{"formula": "α-cristobalite SiO2(101) with 4.9 single silanols per nm²", "case": "reaction O-H* + Si(nPr)Cl3 → O-SiCl3* + C3H8 (first ligand exchange), 1.63 nm² cell", "xc": "ωB97M-V//r²SCAN+rVV10 with a CCSD(T) cluster correction", "remark": "r2SCAN+rVV10 missed its lab check on barriers", "activation barrier (from the adsorbed state) [eV]": 2.19, "transition-state energy (relative to the separated reactants) [eV]": 1.56, "reverse barrier (from the adsorbed products) [eV]": 3.22, "overall barrier (largest rise from any state to a later one, desorption included) [eV]": 2.19}
{"formula": "WO3(001) (monoclinic phase, bare surface)", "case": "etch step COF2(g) → COF (on 1 O) + F (on 1 W) (COF2 breaking its C-F bond), 1.08 nm² cell", "xc": "ωB97M-V//r²SCAN+rVV10", "remark": "not checked against measurements; a higher saddle may lie on the way", "activation barrier (from the adsorbed state) [eV]": 1.36, "transition-state energy (relative to the separated reactants) [eV]": 0.59, "reverse barrier [eV]": 0.72, "overall barrier (largest rise from any state to a later one) [eV]": 1.36}
{"formula": "Ru(0001), with a full layer of H in fcc hollows", "case": "reaction BuSH → SBu* + H* (by S-H scission; BuSH = butanethiol), 1.01 nm² cell", "xc": "RPBE//r²SCAN+rVV10", "remark": "r2SCAN+rVV10 missed its lab check on barriers", "activation barrier (from the adsorbed state) [eV]": 1.15, "transition-state energy (relative to the separated reactants) [eV]": 1.56}
{"formula": "AlN(10-10) with all outermost Al and N atoms singly capped by F and H respectively", "case": "etch step *AlF + *NH + HCl(g) → *AlF-Cl + *NH-H (HCl splitting its H-Cl bond over AlF and NH), 0.93 nm² cell", "xc": "r²SCAN+rVV10", "remark": "not checked against measurements", "activation barrier (from the adsorbed state) [eV]": 2.20, "transition-state energy (relative to the separated reactants) [eV]": 1.77, "reverse barrier [eV]": 0.20}